First-principles data

compound & case & method & remark & result \\
\hline
R-3m B(01-12) on Fm-3m CaO(100) & - & r²SCAN+rVV10 & - & separation work 1.83 J/m2; shortest film–substrate distance 1.51 Å; interface dipole barrier 3.51 eV \\
AlGaAs (18.75% Al)–Ge heterointerface, coherently strained to (110)-oriented Ge & - & HSE06+SOC & - & valence band offset ΔE$_v$ (positive if lower in Ge) -0.720 eV; calculated band gap E$_g$ of Al$_{0.1875}$Ga$_{0.8125}$As 1.536 eV; calculated band gap E$_g$ of Ge 0.716 eV \\
a-SiO$_2$ with a PtTa metal gate & - & r²SCAN with HSE06 band edges & a learned potential made the glass; doubtful & Φ$_{Bp}$ 4.941 eV \\
cubic BAs(110) on top of cubic La$_2$O$_3$(110) & - & r²SCAN+rVV10 & - & separation work 0.83 J/m2; shortest film–substrate distance 1.37 Å; interface dipole barrier 1.90 eV \\
Ir(111) on PdSi(111) (MnP structure) & - & r²SCAN+rVV10 & this method failed its lab check & ideal work of separation (W$_{sep}$) 3.47 J/m2; work of adhesion W$_{ad}$ (at most 2γ_metal) 3.47 J/m2; equilibrium contact angle 79 deg \\
In$_{0.5625}$Al$_{0.25}$Ga$_{0.1875}$As–GaAsSb (56.25% Sb) heterointerface, coherently strained to (001)-oriented GaAs$_{0.4375}$Sb$_{0.5625}$ & - & HSE06+SOC & - & conduction band offset ΔE$_c$ (positive if lower in In$_{0.5625}$Al$_{0.25}$Ga$_{0.1875}$As) 0.275 eV; valence band offset ΔE$_v$ (positive if lower in GaAs$_{0.4375}$Sb$_{0.5625}$) -0.558 eV; calculated band gap E$_g$ of In$_{0.5625}$Al$_{0.25}$Ga$_{0.1875}$As 0.959 eV; calculated band gap E$_g$ of GaAs$_{0.4375}$Sb$_{0.5625}$ 0.675 eV \\
hexagonal WSe$_2$(0001) on a cubic BP(111)B substrate & - & r²SCAN+rVV10 with HSE06 band edges & - & valence band offset ΔE$_v$ (positive if lower in BP) 0.88 eV; conduction band offset ΔE$_c$ (positive if lower in BP) 0.34 eV \\
SiO$_2$(001) (P4$_1$2$_1$2) on top of bcc Mo(100) & - & r²SCAN+rVV10 & this method missed its lab check & out-of-plane static dielectric constant of the film 3.86 \\
cubic NdB$_6$(111) on top of orthorhombic ScAlN$_2$(100) [wurtzite (11-20)] & - & r²SCAN+rVV10 & this method failed a lab check: work of separation & separation work 1.82 J/m2 \\
GaSe on GeSe & - & r²SCAN+rVV10 with HSE06 band edges & this method failed a lab check: barrier for holes & valence band offset ΔE$_v$ (positive if lower in GaSe) 1.368 eV \\
a-Hf$_{0.6}$Nb$_{0.4}$O$_{2.2}$/1L MoS$_2$ heterojunction & - & dielectric-dependent PBE0 & a learned potential made the glass; this method failed its lab check & calculated E$_g$,ins 5.517 eV \\
a-Er$_{0.6}$Sc$_{0.4}$O$_{1.5}$/InAlAs$_2$ heterojunction & - & r²SCAN with hybrid band edges & a learned potential made the glass; this method failed its lab check; 4f levels left out & conduction band offset ΔE$_c$ (positive if lower in InAlAs$_2$) 1.791 eV; valence band offset ΔE$_v$ (positive if lower in Er$_{0.6}$Sc$_{0.4}$O$_{1.5}$) 2.616 eV \\
B substituting for Si at the Pt$_2$Si(001)/Si(001) interface & impurity sheet density 1.69×10¹⁴ cm⁻² & HSE06 & an idealized interface; the same calculation in r2SCAN failed its lab check & electron Schottky barrier height shift, doped minus undoped 0.71 eV \\
Pd(001) bonded to WO$_3$(001) (monoclinic tungsten trioxide structure) & - & r²SCAN+rVV10 & this method failed a lab check: a work of adhesion's change between two substrates & ideal work of separation (W$_{sep}$) 0.71 J/m2; work of adhesion W$_{ad}$ (at most 2γ_metal) 0.71 J/m2; equilibrium contact angle 131 deg \\
ErSi/Si(001) stack, with H segregated at the interface & - & r²SCAN with HSE06 band edges & this method failed its lab check; 4f levels left out & Φ$_{Bn}$ 0.39 eV; Φ$_{Bp}$ 0.73 eV \\
Zr2Rh on AlGaAs2(001) & - & r2SCAN & - & areal energy density of the interface -0.25 J/m2 \\